Computed values

- Ti8In2C3N3 (P-3m1): r2SCAN meta-GGA formation energy -1.27 eV atom⁻¹
- V8Ir (I4/mmm, no. 139): optPBE-vdW (remark: doubtful: it includes the strain energy of another functional's geometry) formation energy -0.23 eV atom⁻¹
- La3Rh2PtSn3 (P-62m, no. 189): r²SCAN+SOC (remark: doubtful: it includes the strain energy of another functional's geometry) formation energy -0.99 eV atom⁻¹
- Hf4Ta3C7 (C2/m, no. 12): SCAN (remark: doubtful: it includes the strain energy of another functional's geometry) formation energy -0.95 eV atom⁻¹
- IrCu3 (P63/mmc, no. 194): optB86b-vdW (remark: doubtful: it includes the strain energy of another functional's geometry) formation energy 0.16 eV atom⁻¹
- Cu4Hg2Si2Te5S3 (P1, no. 1): DFT (PBEsol) formation energy -0.17 eV atom⁻¹
- ScTaRuFe (F-43m, no. 216): r²SCAN-L (remark: doubtful: it includes the strain energy of another functional's geometry) formation energy -0.37 eV atom⁻¹
- RhPt8Pd2 (C2/m): HSE06 hybrid DFT (remark: doubtful: it includes the strain energy of another functional's geometry) formation energy -0.02 eV atom⁻¹
- Ba3NiRu2Ir3Sb2As4 (P1): r2SCAN meta-GGA formation energy -0.69 eV atom⁻¹
- RbLi2F3 (Immm): SevenNet-l3i5 (machine-learned potential) formation energy -2.87 eV atom⁻¹
- YCuSTe (P21/c): DFT (PBEsol) formation energy -1.22 eV atom⁻¹
- InGa2TeSe2 (Cm): rev-vdW-DF2 formation energy -0.43 eV atom⁻¹
- Au4In3Sn3 (P3m1, no. 156): rev-vdW-DF2 (remark: doubtful: it includes the strain energy of another functional's geometry) formation energy -0.19 eV atom⁻¹
- Pb6Te3Se2S (Pmm2, no. 25): r²SCAN+rVV10 formation energy -0.57 eV atom⁻¹
- strontium pyroantimonate (Cmc21, no. 36): LAK (remark: doubtful: it includes the strain energy of another functional's geometry) formation energy -2.34 eV atom⁻¹
- Sc2Cu2Sn (Cmmm, no. 65): TM (remark: doubtful: it includes the strain energy of another functional's geometry) formation energy -0.45 eV atom⁻¹
- Nb6PtGa (I4/mmm, no. 139): SG4 (remark: doubtful: it includes the strain energy of another functional's geometry) formation energy -0.26 eV atom⁻¹
- Ta2Nb6Co (Immm, no. 71): PET-OMat-S (machine-learned potential) formation energy -0.01 eV atom⁻¹
- Sc2PdAg (P4/mmm): vdW-DF3-opt2 (remark: doubtful: it includes the strain energy of another functional's geometry) formation energy -0.62 eV atom⁻¹
- YScSe2 (P-3m1, no. 164): HSE06 hybrid DFT (remark: doubtful: it includes the strain energy of another functional's geometry) formation energy -1.84 eV atom⁻¹
- Sc4SnSbTe2 (P2/m): r2SCAN meta-GGA formation energy -1.16 eV atom⁻¹
- CaAgGe2 (P21/m, no. 11): PET-OMat-S (machine-learned potential) formation energy -0.35 eV atom⁻¹
- NiAgCu2Al6 (Cm, no. 8): optPBE-vdW (remark: doubtful: it includes the strain energy of another functional's geometry) formation energy -0.23 eV atom⁻¹
- Hf6AlInP2 (Amm2): WC (remark: doubtful: it includes the strain energy of another functional's geometry) formation energy -0.65 eV atom⁻¹
- In2SbAsS6Se2 (P1, no. 1): r²SCAN+D3(BJ) (remark: doubtful: it includes the strain energy of another functional's geometry) formation energy -0.37 eV atom⁻¹
- Ti3Ir3Si2Ge (P-6): PET-MAD-S 1.6 (machine-learned potential) formation energy -0.99 eV atom⁻¹
- Nb2VB6 (R-3m, no. 166): DFT-LDA (remark: doubtful: it includes the strain energy of another functional's geometry) formation energy -0.73 eV atom⁻¹
- ordered GaP0.5As0.5 (P21/m, no. 11): DFT (PBEsol) formation energy -0.22 eV atom⁻¹
- Ca2Rh2Sb (C2/c): HSE06 hybrid DFT (remark: doubtful: it includes the strain energy of another functional's geometry) formation energy -0.83 eV atom⁻¹
- NbNiSn (F-43m, no. 216): DFT (PBEsol) formation energy -0.21 eV atom⁻¹
- ScNiAl (P-62m): DFT (PBEsol) formation energy -0.65 eV atom⁻¹
- Hf2ZrSnSe3S5 (P1, no. 1): r²SCAN+rVV10 formation energy -1.40 eV atom⁻¹